Calculated properties

| Crystal | Symmetry | Theory | Net magnetic moment [μB per atom] |
|---|---|---|---|
| MnCo4Ni4 | I4/mmm | HSE | 1.7 |